Within r2SCAN ΔSCF, an O atom (of a hydroxyl; neighbours Ga at 1.88 Å (which has 4 O), Zn at 2.06 Å (5 O); H at 0.992 Å; 0.99 Å from the defect) at interstitial H (charge +1; as a hydroxyl; nearest metals Zn at 2.3 Å, Ga at 2.4 Å, Zn at 2.8 Å, In at 3.0 Å and Ga at 3.1 Å) in amorphous InGaZnO4 (a-InGaZnO4) (remark: a learned potential made the glass; the structure isn't a minimum in HSE06; includes a lasting rearrangement of the glass; without the cell's charged background, about 0.2 eV higher per unit of positive charge) is found to have a core-electron binding energy shift ΔCEBE of O 1s from the O mean in the defect-free film of 1.68 eV.